Simulation summary

Formula, Symmetry, Theory, Remark, Result, experiment
TaF5, C2/m, r²SCAN+rVV10, -, max. phonon frequency 755 cm-1; maximum ω_LO(Γ) 753 cm-1; phonon band centre 305 cm-1; Debye temperature from the first moment of the phonon density of states 585 K; largest phonon band gap 129 cm-1; zero-point vibrational energy (ZPVE) 56.7 meV per atom, -
Na2CaP2O7 (sodium calcium pyrophosphate), #2, r2SCAN meta-GGA, -, max. phonon frequency 1206 cm-1; maximum ω_LO(Γ) 1206 cm-1; phonon band centre 446 cm-1; Debye temperature from the first moment of the phonon density of states 856 K; largest phonon band gap 131 cm-1; zero-point vibrational energy (ZPVE) 83.0 meV per atom, -
orthorhombic bismuth orthovanadate, -, r2SCAN meta-GGA, -, max. phonon frequency 905 cm-1; maximum ω_LO(Γ) 901 cm-1; phonon band centre 351 cm-1; Debye temperature from the first moment of the phonon density of states 674 K; largest phonon band gap 143 cm-1; zero-point vibrational energy (ZPVE) 65.3 meV per atom, -
cristobalite-type BAsO4, I-4, r2SCAN meta-GGA, -, max. phonon frequency 1112 cm-1; maximum ω_LO(Γ) 1112 cm-1; phonon band centre 559 cm-1; Debye temperature from the first moment of the phonon density of states 1072 K; largest phonon band gap 157 cm-1; zero-point vibrational energy (ZPVE) 103.9 meV per atom, -
Pt(NO3)2 (platinum dinitrate), #14, r²SCAN+rVV10, -, max. phonon frequency 1593 cm-1; maximum ω_LO(Γ) 1589 cm-1; phonon band centre 574 cm-1; Debye temperature from the first moment of the phonon density of states 1100 K; largest phonon band gap 268 cm-1; zero-point vibrational energy (ZPVE) 106.7 meV per atom, -
CdBeS2, #33, r2SCAN meta-GGA, -, max. phonon frequency 589 cm-1; maximum ω_LO(Γ) 589 cm-1; phonon band centre 277 cm-1; Debye temperature from the first moment of the phonon density of states 532 K; largest phonon band gap 120 cm-1; zero-point vibrational energy (ZPVE) 51.6 meV per atom, -
Li2ZnGeO4, Pc, r2SCAN meta-GGA, -, max. phonon frequency 814 cm-1; maximum ω_LO(Γ) 814 cm-1; phonon band centre 401 cm-1; Debye temperature from the first moment of the phonon density of states 769 K; largest phonon band gap 123 cm-1; zero-point vibrational energy (ZPVE) 74.5 meV per atom, -
NaCu3F7, C2/c, r2SCAN meta-GGA, -, max. phonon frequency 608 cm-1; maximum ω_LO(Γ) 608 cm-1; phonon band centre 258 cm-1; Debye temperature from the first moment of the phonon density of states 495 K; largest phonon band gap 0 cm-1; zero-point vibrational energy (ZPVE) 47.9 meV per atom, -
NiCr2TiO6, #146, r²SCAN+U, -, max. phonon frequency 730 cm-1; maximum ω_LO(Γ) 712 cm-1; phonon band centre 400 cm-1; Debye temperature from the first moment of the phonon density of states 768 K; largest phonon band gap 9 cm-1; zero-point vibrational energy (ZPVE) 74.5 meV per atom, -
Cs2CdO2, C2/m, r²SCAN+rVV10, -, max. phonon frequency 599 cm-1; maximum ω_LO(Γ) 599 cm-1, -
4H hexagonal elemental silver, -, r2SCAN meta-GGA, -, max. phonon frequency 165 cm-1; phonon band centre 106 cm-1; Debye temperature from the first moment of the phonon density of states 203 K; largest phonon band gap 0 cm-1; zero-point vibrational energy (ZPVE) 19.7 meV per atom; constant-volume specific heat capacity at 298 K 0.226 J g⁻¹ K⁻¹, "Ag (fcc, Fm-3m): Debye temperature 215 K"
FeTiSbO6, P42nm, r²SCAN+U, -, max. phonon frequency 793 cm-1; phonon band centre 392 cm-1; Debye temperature from the first moment of the phonon density of states 752 K; largest phonon band gap 0 cm-1; zero-point vibrational energy (ZPVE) 72.9 meV per atom; constant-volume specific heat capacity at 298 K 0.513 J g⁻¹ K⁻¹, -
Li5ReN4, #59, r2SCAN meta-GGA, -, max. phonon frequency 965 cm-1; phonon band centre 433 cm-1; Debye temperature from the first moment of the phonon density of states 830 K; largest phonon band gap 201 cm-1; zero-point vibrational energy (ZPVE) 80.5 meV per atom; constant-volume specific heat capacity at 298 K 0.629 J g⁻¹ K⁻¹, -
ordered In0.25Al0.75Te, #186, r²SCAN+rVV10, -, max. phonon frequency 434 cm-1; phonon band centre 164 cm-1; Debye temperature from the first moment of the phonon density of states 315 K; largest phonon band gap 53 cm-1; zero-point vibrational energy (ZPVE) 30.6 meV per atom; constant-volume specific heat capacity at 298 K 0.263 J g⁻¹ K⁻¹, -
BaAl2S4 (barium thioaluminate), #125, r²SCAN+rVV10, -, max. phonon frequency 525 cm-1; maximum ω_LO(Γ) 525 cm-1; phonon band centre 249 cm-1; Debye temperature from the first moment of the phonon density of states 477 K; largest phonon band gap 31 cm-1; zero-point vibrational energy (ZPVE) 46.3 meV per atom, -
Li6CoCl8, #225, r²SCAN+U, -, max. phonon frequency 403 cm-1; phonon band centre 190 cm-1; Debye temperature from the first moment of the phonon density of states 365 K; largest phonon band gap 0 cm-1; zero-point vibrational energy (ZPVE) 35.4 meV per atom; constant-volume specific heat capacity at 298 K 0.902 J g⁻¹ K⁻¹, -
Na2Co(HPO3)2, P212121, r²SCAN+U, -, max. phonon frequency 2512 cm-1; maximum ω_LO(Γ) 2512 cm-1; phonon band centre 576 cm-1; Debye temperature from the first moment of the phonon density of states 1104 K; largest phonon band gap 1230 cm-1; zero-point vibrational energy (ZPVE) 107.1 meV per atom, -
AuF3, P6122, r²SCAN+rVV10, has imaginary modes, max. phonon frequency 644 cm-1; maximum ω_LO(Γ) 644 cm-1, -
Co(VO)2(PO4)2, #14, r²SCAN+U, -, max. phonon frequency 1194 cm-1; maximum ω_LO(Γ) 1194 cm-1; phonon band centre 483 cm-1; Debye temperature from the first moment of the phonon density of states 926 K; largest phonon band gap 131 cm-1; zero-point vibrational energy (ZPVE) 89.8 meV per atom, -
rutile MgF2, P42/mnm, r2SCAN meta-GGA, -, max. phonon frequency 624 cm-1; maximum ω_LO(Γ) 624 cm-1; phonon band centre 326 cm-1; Debye temperature from the first moment of the phonon density of states 626 K; largest phonon band gap 0 cm-1; zero-point vibrational energy (ZPVE) 60.7 meV per atom, "Debye temperature 535 K (tetragonal, single crystal)"
La2GaN3, C2/c, r2SCAN meta-GGA, -, max. phonon frequency 801 cm-1; maximum ω_LO(Γ) 801 cm-1; phonon band centre 284 cm-1; Debye temperature from the first moment of the phonon density of states 544 K; largest phonon band gap 125 cm-1; zero-point vibrational energy (ZPVE) 52.8 meV per atom, -
CuInF6, #148, r2SCAN meta-GGA, -, max. phonon frequency 608 cm-1; maximum ω_LO(Γ) 595 cm-1; phonon band centre 290 cm-1; Debye temperature from the first moment of the phonon density of states 556 K; largest phonon band gap 55 cm-1; zero-point vibrational energy (ZPVE) 53.9 meV per atom, -
double perovskite La2MgZrO6, -, r2SCAN meta-GGA, -, max. phonon frequency 680 cm-1; phonon band centre 312 cm-1; Debye temperature from the first moment of the phonon density of states 598 K; largest phonon band gap 39 cm-1; zero-point vibrational energy (ZPVE) 57.9 meV per atom; constant-volume specific heat capacity at 298 K 0.413 J g⁻¹ K⁻¹, -
Cu2Al2Te3Se, #5, r²SCAN+rVV10, -, max. phonon frequency 354 cm-1; maximum ω_LO(Γ) 352 cm-1; phonon band centre 167 cm-1; Debye temperature from the first moment of the phonon density of states 320 K; largest phonon band gap 101 cm-1; zero-point vibrational energy (ZPVE) 31.0 meV per atom, -
ordered Sr0.75Ca0.25O, #65, r2SCAN meta-GGA, -, max. phonon frequency 496 cm-1; maximum ω_LO(Γ) 496 cm-1; phonon band centre 236 cm-1; Debye temperature from the first moment of the phonon density of states 452 K; largest phonon band gap 0 cm-1; zero-point vibrational energy (ZPVE) 43.9 meV per atom, -
LaIn(AsO4)2, I-4, r2SCAN meta-GGA, -, max. phonon frequency 868 cm-1; maximum ω_LO(Γ) 868 cm-1; phonon band centre 380 cm-1; Debye temperature from the first moment of the phonon density of states 729 K; largest phonon band gap 183 cm-1; zero-point vibrational energy (ZPVE) 70.7 meV per atom, -
NiPdGe, #129, r2SCAN meta-GGA, -, max. phonon frequency 307 cm-1; phonon band centre 173 cm-1; Debye temperature from the first moment of the phonon density of states 332 K; largest phonon band gap 0 cm-1; zero-point vibrational energy (ZPVE) 32.2 meV per atom; constant-volume specific heat capacity at 298 K 0.295 J g⁻¹ K⁻¹, -
2-manganese tetraphosphide, -, r2SCAN meta-GGA, -, max. phonon frequency 555 cm-1; phonon band centre 343 cm-1; Debye temperature from the first moment of the phonon density of states 657 K; largest phonon band gap 15 cm-1; zero-point vibrational energy (ZPVE) 63.7 meV per atom; constant-volume specific heat capacity at 298 K 0.552 J g⁻¹ K⁻¹, -
P-gold monobromide, -, r²SCAN+rVV10, -, max. phonon frequency 244 cm-1; phonon band centre 99 cm-1; Debye temperature from the first moment of the phonon density of states 190 K; largest phonon band gap 30 cm-1; zero-point vibrational energy (ZPVE) 18.4 meV per atom; constant-volume specific heat capacity at 298 K 0.175 J g⁻¹ K⁻¹, -
MnGa2MoO6, C2/c, r²SCAN+U, -, max. phonon frequency 788 cm-1; maximum ω_LO(Γ) 779 cm-1; phonon band centre 365 cm-1; Debye temperature from the first moment of the phonon density of states 700 K; largest phonon band gap 8 cm-1; zero-point vibrational energy (ZPVE) 67.8 meV per atom, -
CsPr(SO4)2 (cesium praseodymium sulfate), #52, r2SCAN meta-GGA, -, max. phonon frequency 1211 cm-1; maximum ω_LO(Γ) 1211 cm-1; phonon band centre 466 cm-1; Debye temperature from the first moment of the phonon density of states 894 K; largest phonon band gap 326 cm-1; zero-point vibrational energy (ZPVE) 86.7 meV per atom, -
Sc2S3 (scandium sesquisulfide), #148, r2SCAN meta-GGA, -, max. phonon frequency 407 cm-1; maximum ω_LO(Γ) 407 cm-1; phonon band centre 226 cm-1; Debye temperature from the first moment of the phonon density of states 434 K; largest phonon band gap 0 cm-1; zero-point vibrational energy (ZPVE) 42.1 meV per atom, -